compound	system	functional	remark	result
stepped Si(001)-2x1:H surface, SB steps, rebonded edge structure	reaction AsH3(g) + H* → AsH2* + H2(g) (exchange with a surface group; the two bonds swap partners) at a surface Si atom that is rebonded to a step, 4.73 nm² cell	r²SCAN+rVV10	not checked against measurements	precursor-state adsorption energy before reaction (negative = bound) -0.25 eV; reaction energy from separated reactants to separated products -0.40 eV; reaction energy to the adsorbed product state, referenced to the separated reactants, before desorption -0.44 eV; energy of desorption of the gaseous product 0.04 eV
α-cristobalite SiO2(101) with single silanols (one OH per surface Si) at 4.9 per nm²	reaction O-Hf(C5H5)(NMe2)2* + NH2 → O-Hf(C5H5)(NMe2)(NMeCH2)* + NH3 (hydrogen abstraction by a radical; following O-H* + HfCp(NMe2)3 → O-Hf(C5H5)(NMe2)2* + HNMe2; the grafted Hf is bonded to one O of the surface), 1.63 nm² cell	HSE06-D3(BJ)//r²SCAN+rVV10	not checked against measurements	precursor-state adsorption energy before reaction (negative = bound) -0.16 eV; reaction energy from separated reactants to separated products -0.78 eV; reaction energy at the most stable site found, from separated reactants to separated products -0.83 eV; reaction energy to the adsorbed product state, referenced to the separated reactants, before desorption -1.03 eV; energy of desorption of the gaseous product 0.25 eV